Simulation summary

| formula | space group | system | experiment | functional | result |
|---|---|---|---|---|---|
| hexagonal diamond Si | P63/mmc | - | a = 3.8, c = 6.28 Å (Si(IV), hexagonal hP4, 293 K, metastable phase); Si (diamond type, Fd-3m): density 2.33 g/cm³ | DFT (PBE) | lattice constant a 3.850 Å; lattice constant c 6.363 Å; density 2.283 g/cm³; mean distance to the nearest neighbour 2.363 Å |
| Tl3Al | No. 187 | at p = 1 GPa | - | DFT (PBE) | lattice constant a 3.396 Å; lattice constant c 10.89 Å; density 9.767 g/cm³; mean distance to the nearest neighbour 3.183 Å; shortest distance from Tl to its first shell of neighbours 3.112 Å; longest distance from Tl to its first shell of neighbours 3.610 Å |
| SnGeS2Se2 | - | sheet | - | DFT (PBE) | lattice constant a 3.660 Å; lattice constant b 6.350 Å; mean distance to the nearest neighbour 2.535 Å; height between the outermost atoms 3.023 Å |
| MgCdZnO3 | Cm | Cm order with 50% unlike pairs | - | DFT (PBEsol) | lattice constant a 12.33 Å; lattice constant b 3.349 Å; lattice constant c 7.983 Å; density 5.222 g/cm³; mean distance to the nearest neighbour 2.005 Å |